WV3C4 [Amm2] | DFT-PBEsol | bulk elastic modulus: 229 GPa